Computed values

1. potassium lithium telluride (KLiTe) (No. 187): DFT-PBEsol Hill shear modulus 12.29 GPa, isotropic Young's modulus in the Voigt–Reuss–Hill (VRH) scheme 30.42 GPa, elastic constant C$_{11}$ 47.39 GPa, elastic constant C$_{12}$ 15.57 GPa, elastic constant C$_{13}$ 6.25 GPa
2. B4N3P (Cm): PET-MAD-S 1.6+D3(BJ) (machine-learned potential) Hill shear modulus 257.6 GPa, isotropic Young's modulus in the Voigt–Reuss–Hill (VRH) scheme 591.5 GPa, ν (Hill average) 0.148, Vickers hardness (empirical model) 38.90 GPa, longitudinal sound speed in the polycrystalline material 13.66 km s⁻¹, transverse wave speed c$_{T}$ in a polycrystalline solid 8.782 km s⁻¹
3. intermetallic RhAl$_{3}$ (No. 223): PET-OMAD-S (machine-learned potential) Hill shear modulus 80.69 GPa, isotropic Young's modulus in the Voigt–Reuss–Hill (VRH) scheme 201.7 GPa, elastic constant C$_{11}$ 273.9 GPa, elastic constant C$_{12}$ 64.58 GPa, elastic constant C$_{44}$ 67.74 GPa, ν (Hill average) 0.250
4. Cu2Al2S2TeSe (P1): SevenNet-0 (machine-learned potential) Hill shear modulus 22.35 GPa, isotropic Young's modulus in the Voigt–Reuss–Hill (VRH) scheme 60.01 GPa, highest Γ-point phonon frequency of the simulation cell 374.3 cm-1, enthalpy of mixing ΔH$_{mix}$ from the Cc end members CuAlSTe and CuAlSSe 7.665 meV/atom, ν (Hill average) 0.343, longitudinal sound speed in the polycrystalline material 4.642 km s⁻¹
5. HfSn$_{3}$S$_{5}$Se$_{3}$ (No. 160): DFT-PBEsol Hill shear modulus 23.11 GPa, isotropic Young's modulus in the Voigt–Reuss–Hill (VRH) scheme 57.60 GPa, elastic constant C$_{11}$ 74.22 GPa, elastic constant C$_{12}$ 23.02 GPa, elastic constant C$_{13}$ 17.96 GPa
6. MgSb$_{2}$O$_{6}$ (No. 162): DFT-PBEsol Hill shear modulus 63.32 GPa, isotropic Young's modulus in the Voigt–Reuss–Hill (VRH) scheme 161.5 GPa, elastic constant C$_{11}$ 278.1 GPa, elastic constant C$_{12}$ 123.5 GPa, elastic constant C$_{13}$ 58.14 GPa
7. intermetallic Au$_{2}$Ni$_{3}$Sn$_{2}$ (No. 166): MACE-MPA-0 (machine-learned potential) Hill shear modulus 30.03 GPa, isotropic Young's modulus in the Voigt–Reuss–Hill (VRH) scheme 83.45 GPa, elastic constant C$_{11}$ 188.8 GPa, elastic constant C$_{12}$ 129.1 GPa, elastic constant C$_{13}$ 79.72 GPa, elastic constant C$_{33}$ 186.0 GPa
8. sodium barium phosphide (Na$_{2}$BaP$_{2}$) (No. 139): PET-OMAD-S (machine-learned potential) Hill shear modulus 24.62 GPa, isotropic Young's modulus in the Voigt–Reuss–Hill (VRH) scheme 59.36 GPa, elastic constant C$_{11}$ 68.72 GPa, elastic constant C$_{12}$ 20.41 GPa, elastic constant C$_{13}$ 17.17 GPa, elastic constant C$_{33}$ 57.07 GPa
9. In$_{5}$PAs$_{4}$ (No. 44): DFT-PBEsol Hill shear modulus 27.49 GPa, isotropic Young's modulus in the Voigt–Reuss–Hill (VRH) scheme 71.16 GPa, ν (Hill average) 0.294, Vickers hardness (empirical model) 4.151 GPa, longitudinal sound speed in the polycrystalline material 4.163 km s⁻¹, transverse wave speed c$_{T}$ in a polycrystalline solid 2.247 km s⁻¹
10. As4Se3 (R-3m): vdW-DF3-opt1 Hill shear modulus 30.81 GPa, isotropic Young's modulus in the Voigt–Reuss–Hill (VRH) scheme 76.86 GPa, elastic constant C$_{11}$ 117.8 GPa, elastic constant C$_{12}$ 37.44 GPa, elastic constant C$_{13}$ 34.09 GPa, elastic constant C$_{33}$ 50.71 GPa
11. Hg$_{4}$S$_{2}$SeTe (No. 82): PET-MAD-S 1.6 (machine-learned potential) Hill shear modulus 13.06 GPa, isotropic Young's modulus in the Voigt–Reuss–Hill (VRH) scheme 35.95 GPa, elastic constant C$_{11}$ 57.12 GPa, elastic constant C$_{12}$ 43.94 GPa, elastic constant C$_{13}$ 44.03 GPa, elastic constant C$_{33}$ 57.86 GPa
12. Cd$_{3}$SbCl$_{3}$ (No. 6): MACE-MPA-0 (machine-learned potential) Hill shear modulus 4.46 GPa, isotropic Young's modulus in the Voigt–Reuss–Hill (VRH) scheme 12.17 GPa, highest Γ-point phonon frequency of the simulation cell 215.7 cm-1, ν (Hill average) 0.363, longitudinal sound speed in the polycrystalline material 2.421 km s⁻¹, transverse wave speed c$_{T}$ in a polycrystalline solid 1.123 km s⁻¹